Calculated properties

According to derived from G0W0@r2SCAN (with r2SCAN's spin-orbit coupling added), Zr2Se3S in R-3m has a theoretical absolute offset from 0.8 eV of the G₀W₀ energy gap E_g including spin-orbit interaction of 0.09 eV.